At the PET-OMat-S (machine-learned potential) level, Mg2SeTe (R-3m) shows a C44 of 35.00 GPa, a ν (Hill average) of 0.228, a polycrystalline longitudinal sound velocity of 4.719 km/s, a S-wave velocity of the polycrystalline material of 2.803 km/s and a Debye temperature derived from elastic moduli of 321.4 K.
At the SevenNet-0 (machine-learned potential) level, BaCaOSe (P6_3mc) shows a C44 of 19.97 GPa, a ν (Hill average) of 0.331, a polycrystalline longitudinal sound velocity of 4.085 km/s, a S-wave velocity of the polycrystalline material of 2.055 km/s and a Debye temperature derived from elastic moduli of 225.3 K.
According to PET-OMAD-S+D3(BJ) (machine-learned potential), In2SSe2 (R-3m) has a C44 of 18.41 GPa and a ν (Hill average) of 0.286.
According to SevenNet-0 (machine-learned potential), AlHf4P (I422) has a C44 of 53.34 GPa, a ν (Hill average) of 0.332, a polycrystalline longitudinal sound velocity of 4.122 km/s, a S-wave velocity of the polycrystalline material of 2.068 km/s and a Debye temperature derived from elastic moduli of 259.7 K.
According to SevenNet-0 (machine-learned potential), Mn2FeAl3 (P4/mmm) has a C44 of 104.7 GPa, a ν (Hill average) of 0.314, a polycrystalline longitudinal sound velocity of 6.499 km/s, a S-wave velocity of the polycrystalline material of 3.385 km/s and a Debye temperature derived from elastic moduli of 488.6 K.
According to PET-OMAD-S (machine-learned potential), MgSnP2 (I-42d) has a C44 of 36.63 GPa, a frequency of the highest optical mode at Γ in the computed cell of 357.1 1/cm, a ν (Hill average) of 0.307, a polycrystalline longitudinal sound velocity of 5.192 km/s, a S-wave velocity of the polycrystalline material of 2.739 km/s and a Debye temperature derived from elastic moduli of 312.5 K.
At the MACE-MPA-0 (machine-learned potential) level, AuInN2Zr4 (P-6m2) shows a C44 of 60.94 GPa, a ν (Hill average) of 0.317, a polycrystalline longitudinal sound velocity of 5.192 km/s, a S-wave velocity of the polycrystalline material of 2.687 km/s and a Debye temperature derived from elastic moduli of 347.3 K.
According to PET-OMAD-S (machine-learned potential), NPV2 (P6_3/mmc) has a C44 of 167.4 GPa, a ν (Hill average) of 0.280, a polycrystalline longitudinal sound velocity of 8.138 km/s, a S-wave velocity of the polycrystalline material of 4.500 km/s and a Debye temperature derived from elastic moduli of 678.5 K.
At the PET-MAD-S 1.6+D3(BJ) (machine-learned potential) level, As3Ga7Sb4 (R3m) shows a C44 of 31.72 GPa, a ν (Hill average) of 0.247, a Vickers hardness (empirical model) of 5.299 GPa, a polycrystalline longitudinal sound velocity of 4.352 km/s, a S-wave velocity of the polycrystalline material of 2.524 km/s and a Debye temperature derived from elastic moduli of 282.1 K.
At the PET-OMAD-S (machine-learned potential) level, Ga5In2P7 (R3m) shows a C44 of 32.35 GPa, a ν (Hill average) of 0.280, a Vickers hardness (empirical model) of 5.685 GPa, a polycrystalline longitudinal sound velocity of 5.310 km/s, a S-wave velocity of the polycrystalline material of 2.936 km/s and a Debye temperature derived from elastic moduli of 349.8 K.
According to MACE-MPA-0 (machine-learned potential), LiZr5 (P4/mmm) has a C44 of 36.87 GPa, a ν (Hill average) of 0.317, a polycrystalline longitudinal sound velocity of 3.792 km/s, a S-wave velocity of the polycrystalline material of 1.962 km/s and a Debye temperature derived from elastic moduli of 232.0 K.
At the PET-OMat-S (machine-learned potential) level, Zr8MgAl (P4/m) shows a C44 of 51.39 GPa, a ν (Hill average) of 0.306, a polycrystalline longitudinal sound velocity of 4.623 km/s, a S-wave velocity of the polycrystalline material of 2.444 km/s and a Debye temperature derived from elastic moduli of 288.9 K.
According to GGA-PBEsol, In7P2Sb5 (R3m) has a C44 of 19.65 GPa, a ν (Hill average) of 0.301, a Vickers hardness (empirical model) of 3.256 GPa, a polycrystalline longitudinal sound velocity of 3.716 km/s, a S-wave velocity of the polycrystalline material of 1.983 km/s and a Debye temperature derived from elastic moduli of 208.0 K.
At the PET-MAD-S 1.6 (machine-learned potential) level, Ga2InN2As (P3m1) shows a C44 of 48.25 GPa, a ν (Hill average) of 0.308, a Vickers hardness (empirical model) of 7.428 GPa, a polycrystalline longitudinal sound velocity of 5.397 km/s, a S-wave velocity of the polycrystalline material of 2.843 km/s and a Debye temperature derived from elastic moduli of 373.7 K.
At the GGA-PBEsol level, AgCs3O (P6_3/mmc) shows a C44 of 1.59 GPa, a frequency of the highest optical mode at Γ in the computed cell of 311.1 1/cm, a ν (Hill average) of 0.284, a polycrystalline longitudinal sound velocity of 1.691 km/s, a S-wave velocity of the polycrystalline material of 0.928 km/s and a Debye temperature derived from elastic moduli of 91.32 K.
At the SevenNet-0 (machine-learned potential) level, RbSe2V (I-4m2) shows a C44 of 9.03 GPa, a ν (Hill average) of 0.311, a polycrystalline longitudinal sound velocity of 2.892 km/s, a S-wave velocity of the polycrystalline material of 1.513 km/s and a Debye temperature derived from elastic moduli of 163.4 K.